Computed values

brookite TiO2 [Pbca] by vdW-DF-C09 → hole mass (harmonic mean over directions) 1.479 m_e; vs experiment: TiO2 (anatase, I41/amd): hole mass 0.8 m_e
lithium lutetium chloride (Li2LuCl5) [I4/m], under uniaxial strain of -0.75% in the [110] direction by WC (remark: doubtful) → hole mass (harmonic mean over directions) 1.264 m_e
strontium hafnium titanium oxide (Sr2HfTiO6) [Amm2] by DFT-PBEsol (remark: doubtful) → hole mass (harmonic mean over directions) 1.376 m_e
hafnium zirconium tin sulfide (HfZrSn2S8) [Pm], (001)-plane biaxial strain: -2% by PBE+D3(BJ) → hole mass (harmonic mean over directions) 0.589 m_e, energy relative to the unstrained cell 5.375 meV/atom, mean in-plane stress, positive in tension -1.958 GPa
CdZnTe2 [P-4m2], +2.4% biaxial strain in the (110) plane by DFT-PBE → hole mass (harmonic mean over directions) 0.156 m_e, energy relative to the unstrained cell 4.864 meV/atom, mean in-plane stress, positive in tension 0.985 GPa
ordered Ge0.25Si0.75O2 [P-4m2] by rSCAN (remark: doubtful) → hole mass (harmonic mean over directions) 1.825 m_e
calcium strontium hafnium oxide (CaSrHf2O6) [P4/mmm] by revPBE (remark: doubtful) → hole mass (harmonic mean over directions) 1.276 m_e
BaO [P4/nmm] by DFT-PBE (remark: doubtful) → hole mass (harmonic mean over directions) 1.572 m_e